Compound, Case, Method, Remark, O 1s BE shift (initial state only) vs. mean O BE of the defect-free film [eV], Initial-state O 1s core-level binding energy shift relative to the same atom in the defect-free structure [eV]
amorphous InGaZnO4 (cooled at 270 K/ps), "O atom (bonded to 2 In, 1 Ga and 1 Zn; to 2 In and 1 Ga without the defect; 3.02 Å from the defect) at an O vacancy holding one H (charge -1; as H on metal; the missing O was bonded to 2 In and 1 Ga; nearest metals Zn at 1.5 Å, In at 1.9 Å, Zn at 2.1 Å, Zn at 2.6 Å and Ga at 3.0 Å)", r²SCAN, "not checked against measurements; a learned potential made the glass; metals trap two of the electrons, and in HSE06 such forms are almost never as stable as charge +1; includes a lasting rearrangement of the glass; without the cell's charged background, about 0.2 eV higher per unit of positive charge; with the core hole its sign may differ", 0.03, 0.29